Simulation summary

Q: What does r²SCAN+U+rVV10 give for rhombohedral Br6K3V (R-3c) (temp. 300 K)?
A: The cubic forces at classical thermal displacements percent of harmonic is 25, the four phonon percent of heat carrying phonons scattering is 12 and the tunnelling percent of conductivity is 29.

Q: What does DFT (r2SCAN) give for ZnTiF6 (R-3) (at 300 K)?
A: The cubic forces at classical thermal displacements percent of harmonic is 19, the four phonon percent of heat carrying phonons scattering is 16 and the tunnelling percent of conductivity is 12.